Computed values

SevenNet-l3i5 (machine-learned potential) run on Heusler Co2FeGe (Fm-3m), under biaxial strain of -2% in the (110) plane finished: energy relative to the unstrained cell = 6.703 meV/atom, mean in-plane stress, positive in tension = -4.789 GPa
PET-OMat-S (machine-learned potential) run on In4AuPdLa12 (P-62m), under biaxial strain of -2.25% in the (0001) plane finished: energy relative to the unstrained cell = 1.841 meV/atom, mean in-plane stress, positive in tension = -0.443 GPa
DFT (PBEsol) run on VNbY2O8 (I-4m2), under biaxial strain of +0.5% in the (110) plane finished: energy relative to the unstrained cell = 0.344 meV/atom, mean in-plane stress, positive in tension = 0.892 GPa
SevenNet-0 (machine-learned potential) run on Zr6CN5 (C2/m), +2% [010] uniaxial strain finished: energy relative to the unstrained cell = 3.939 meV/atom, uniaxial stress, positive in tension = 5.071 GPa
PET-MAD-S 1.6 (machine-learned potential) run on Ge3Si3C2 (Pm), +1% biaxial strain in the (001) plane finished: energy relative to the unstrained cell = 2.409 meV/atom, mean in-plane stress, positive in tension = 2.356 GPa
optB88-vdW run on Ba3BiAs4 (Immm), +2.25% uniaxial strain along [001], other dimensions held finished: energy relative to the unstrained cell = 3.376 meV/atom, uniaxial stress, positive in tension = 1.365 GPa
PET-OMat-S (machine-learned potential) run on BiSc4Se3 (Pmmm), +2.4% strain along [010], no Poisson relaxation finished: energy relative to the unstrained cell = 5.822 meV/atom, uniaxial stress, positive in tension = 3.314 GPa
PET-OMAD-S (machine-learned potential) run on Cd2Mg2RbKCs2Sb4 (Fmm2), -1.2% [100] uniaxial strain finished: energy relative to the unstrained cell = 0.577 meV/atom, uniaxial stress, positive in tension = -0.461 GPa
DFT (r2SCAN) run on AuNaCaGeS4 (C2), under biaxial strain of -4.5% in the (010) plane (remark: doubtful: two programs disagree under PBEsol) finished: energy relative to the unstrained cell = 25.84 meV/atom
DFT (r2SCAN) run on SnAl4SiTe2 (I-4), under biaxial strain of -1% in the (001) plane finished: energy relative to the unstrained cell = 1.514 meV/atom, mean in-plane stress, positive in tension = -0.864 GPa
DFT (PBEsol) run on kesterite Cu2ZnSnSe4 (I-4), +1.5% shear strain between [100] and [001] finished: energy relative to the unstrained cell = 0.552 meV/atom, shear stress = 0.525 GPa
DFT (r2SCAN) run on K2Cd2STeSe (Cm), +0.75% biaxial strain in the (001) plane finished: energy relative to the unstrained cell = 0.240 meV/atom, mean in-plane stress, positive in tension = 0.248 GPa